Simulation summary

DFT (r2SCAN) gives zirconium solute at the Σ3[1-10](112) symmetrical tilt grain boundary in body-centered cubic tungsten (W-site substitution at the loosest site, GB area per solute 0.74 nm²) (remark: this method missed its lab check) a solute segregation energy, referenced to a substitutional site in bulk W (negative values favour segregation) of -0.07 eV.